When MnScN2 (C2/m) is calculated with DFT-r2SCAN, the mean Bader charge (Mn) is 1.52 e, the mean Bader charge (Sc) is 1.88 e and the mean Bader charge (N) is -1.70 e.
We ran DFT-HSE06 on Na2PaSe3 (C2/m) and found that its calculated least direct gap is 2.31 eV.
We ran DFT-r2SCAN on GdRh3C (Pm-3m) and found that its plasma frequency is 2.29 eV, its rms Fermi velocity is 5.13 ×10⁵ m/s and its resistivity times mean free path is 57.1 ×10⁻¹⁶ Ω m².
When Hf2Rh9Sn (P4/mmm) is calculated with DFT-r2SCAN, the interband ε2 (0.5 eV) is 81, the interband ε2 (0.75 eV) is 57, the interband ε2 (1 eV) is 59, the interband ε2 (1.25 eV) is 49, the interband ε2 (1.5 eV) is 42 and the interband ε2 (2 eV) is 20.